DFT results

Within HSE06, cubic SnTiF₆ (Fm3̄m, #225) is found to have a threshold energy for strong absorption (10 per micrometer) of 5.509 eV, a reflectance at 589 nm of 5.672 %, a refractive index n (λ = 589 nm) of 1.625, a k (589 nm) of 0.000, a refractive index n (λ = 193 nm) of 1.497 and a k (193 nm) of 1.035.
Within PBEsol, tetragonal Tl₂ZnF₄ (I4/mmm, #139) (under biaxial strain of +2% in the (001) plane) is found to have a threshold energy for strong absorption (10 per micrometer) of 3.853 eV, a reflectance at 589 nm of 11.92 %, a refractive index n (λ = 589 nm) of 2.054, a k (589 nm) of 0.000, a refractive index n (λ = 193 nm) of 1.906 and a k (193 nm) of 1.114.